According to DD-PBE0 on HSE06 geometries, the Ti<sub>Si</sub>–Cl<sub>C</sub> complex in 4H-silicon carbide (4H polytype, charge +2, spin 1/2, on the quasi-cubic site of C and the quasi-cubic site of Si, about Cs symmetry, nucleus: Cl with 3 Si at 2.28 to 2.31 Å and 1 Ti at 2.42 Å, part of the defect, 2.42 Å from the atom with the most spin) (remark: rough, as it's sensitive to the k-mesh; the isotropic part lacks core polarization) has a ³⁵Cl isotropic hyperfine coupling constant of -6.63 MHz and an A<sub>aniso</sub>(³⁵Cl) (A∥ = A<sub>iso</sub> + 2A_aniso) of -0.35 MHz. At the DD-PBE0 on HSE06 geometries level, the La<sub>Zr</sub>–Cl<sub>O</sub> complex in monoclinic zirconia (P2<sub>1</sub>/c, no. 14) (charge -1, spin 1/2, on the O site with 3 Zr at a mean 2.09 Å, about C1 symmetry, nucleus: Cl with 2 Zr at 2.46 to 2.49 Å, 2 O at 2.60 to 2.67 Å and 1 La at 2.78 Å, part of the defect, 2.49 Å from the atom with the most spin) (remark: the isotropic part lacks core polarization) shows a ³⁵Cl isotropic hyperfine coupling constant of -2.33 MHz and an A<sub>aniso</sub>(³⁵Cl) (A∥ = A<sub>iso</sub> + 2A_aniso) of -0.37 MHz. According to r2SCAN on HSE06 geometries, Cl on O's site next to Ga on Al's site in α-Al2O3 (R-3c) (charge 0, spin 1/2, about C1 symmetry, nucleus: Cl with 3 Al at 2.13 to 2.23 Å and 1 Ga at 2.43 Å, part of the defect, 2.43 Å from the atom with the most spin) (remark: this charge is never the stable one; the isotropic part lacks core polarization; in a test radical the isotropic part was over 25% off the all-electron value) has a ³⁵Cl isotropic hyperfine coupling constant of 33.6 MHz and an A<sub>aniso</sub>(³⁵Cl) (A∥ = A<sub>iso</sub> + 2A_aniso) of 4.56 MHz.